First-principles data

We ran r²SCAN+rVV10 on orthorhombic Gd₄SiCl₆ in Pbam, no. 55 and found that its net magnetic moment is 0.00 μB per atom.
We ran r²SCAN+U+rVV10 on orthorhombic VTl₂Br₅ in Cmcm, no. 63 and found that its volume is 32.0 Å³ per atom.
When Au2PdSn in F-43m is calculated with r2SCAN, the nearest neighbours (Au–Pd) is 2.86 Å and the nearest neighbours (Au–Sn) is 2.86 Å.
We ran r²SCAN+U on rhombohedral FeTlNa₂F₆ in R3, no. 146 and found that its mean Bader charge (Na) is 0.91 e, its mean Bader charge (Tl) is 0.88 e, its mean Bader charge (Fe) is 2.12 e and its mean Bader charge (F) is -0.80 e.
We ran r2SCAN on tetragonal Ag₅La₄Ba in P4/mmm, no. 123 and found that its plasma frequency is 3.95 eV, its rms Fermi velocity is 4.70 ×10⁵ m/s, its resistivity times mean free path is 15.3 ×10⁻¹⁶ Ω m², its lowest plasma frequency is 2.93 eV, its highest plasma frequency is 4.38 eV and its resistivity times mean free path along best axis is 12.5 ×10⁻¹⁶ Ω m².
We ran r²SCAN+rVV10 on monoclinic PrLaTl₂S₄ in P2/m, no. 10 and found that its hole mass (normal to the ab plane) is 0.27 m_e, its hole mass (along b) is 0.53 m_e and its hole mass (along a) is 0.54 m_e.
When orthorhombic Ni₂Y₇S₂ in Imm2, no. 44 is calculated with r2SCAN, the elastic constant (C11) is 126 GPa, the elastic constant (C12) is 48.6 GPa, the elastic constant (C13) is 46.9 GPa, the elastic constant (C22) is 110 GPa, the elastic constant (C23) is 31.6 GPa and the elastic constant (C33) is 81.3 GPa.
When hexagonal Zn₂AgSr₃Ba₃ in P6̄2m, no. 189 is calculated with r2SCAN, the mean Bader basin volume (Ba) is 38.0 Å³, the mean Bader basin volume (Sr) is 29.1 Å³, the mean Bader basin volume (Ag) is 58.8 Å³ and the mean Bader basin volume (Zn) is 53.3 Å³.
We ran r2SCAN on Sc5Co2Au in I4/mcm and found that its formation energy is -0.36 eV per atom.
When tetragonal AlReGe in I4mm, no. 107 is calculated with r2SCAN, the mean Bader basin volume (Re) is 22.4 Å³, the mean Bader basin volume (Al) is 5.2 Å³ and the mean Bader basin volume (Ge) is 15.1 Å³.
When monoclinic Re₂RbO₂F₉ in P2/c, no. 13 is calculated with r²SCAN+rVV10, the energy above hull is 0.0 meV/atom, the cohesive energy is 4.68 eV/atom, the density is 5.47 g/cm³ and the formation energy with spin-orbit coupling is -2.490 eV/atom.
When monoclinic ThTe₂I₂ in C2/m, no. 12 is calculated with r²SCAN+rVV10, the electrons per atom (filled shells, Th 6d) is 2.5, the electrons per atom (filled shells, Th 5f) is 0.6, the band centre from the valence band top (filled shells, Th 5f) is -1.44 eV, the electrons per atom (filled shells, Te 5s) is 1.8, the band centre from the valence band top (filled shells, Te 5s) is -10.39 eV and the electrons per atom (filled shells, Te 5p) is 4.1.